Calculated properties

L12-ordered CoPt3 | PBE | lattice constant a 3.886 Å [observed: a = 3.831 Å (ordered Cu3Au type)]